First-principles data

DFT (r2SCAN) gives BiLa$_6$O$_6$Sb (Cm) a density of 6.697 g/cc, a mean NN distance of 2.500 Å, a unit-cell edge length a of 13.90 Å, a unit cell dimension b of 4.143 Å, a c lattice constant of 12.38 Å and a conventional-cell β of 118.7 °.

When SrFeO3 (Pm-3m) is measured, the ordered moment is 2.7 μB (cubic perovskite, for Fe, 77 K, stoichiometric, helical order). hybrid DFT (HSE06) gives cubic perovskite strontium ferrate(IV) (Pm-3m) a N(E) within ~0.4 eV of E$_F$ of 0.090 states/eV per atom, a spin polarisation near the Fermi level of 98.94 % and a largest single-site spin moment (m$_{max}$) of 3.628 μ_B.

DFT-PBEsol gives tantalum digermanide (TaGe$_2$) (P3$_2$12) a N(E) within ~0.4 eV of E$_F$ of 0.323 states/eV per atom.

DFT-PBEsol gives a (100)-oriented Ni$_2$PtRu surface (I-4m2) (7.3 Å film) an E$_{vac}$ − E$_F$ of 5.3 eV.

hybrid DFT (HSE06) gives silicon incorporated on the antimony sublattice in CuHf$_5$Sb$_3$ (P6$_3$/mcm) (1 in 12) a substitutional energy of -0.1 eV.

DSH gives a neutral Ga-on-Sc antisite (site 1 of 2) in ScGaO3 (R3) (40-atom cell) a theoretical maximum gap around the Fermi energy of 6.888 eV and a theoretical HOMO-LUMO energy gap ΔE$_{HL}$ of 6.888 eV.

PET-OMat-S (machine-learned potential) predicts that Mg$_3$PdZn (C2/m) has a bulk modulus of 57 GPa.

DFT (r2SCAN) predicts that P$_2$Sb$_2$Sc$_5$Se (C2/m) has a volume per atom of 22 Å3/atom.